Simulation summary

the BCa₃Ir₂(100) surface (C2/c) (slab thickness = 13.4 Å) was studied in DFT (r2SCAN), where its calculated VBM–CBM gap equals 0.0 eV. Ag₁₀Au₃Cu (Pm) was studied in EAM (force field), where its bulk elastic modulus equals 114 GPa.